DFT results

compound	symmetry	method	unscreened plasma energy of free electrons [eV]	least unscreened plasma energy over polarisations [eV]	lowest plasmon [eV]	sunlight absorbed by an opaque piece [%]	daylight through a 10 nm film [%]	width of hyperbolic range [eV]
Co2Si3P	P-4m2, No. 115	r2SCAN	5.22	5.11	21.29	50	42	0.00
W2As3	P21/m, No. 11	r2SCAN	2.33	1.66	21.67	51	26	0.00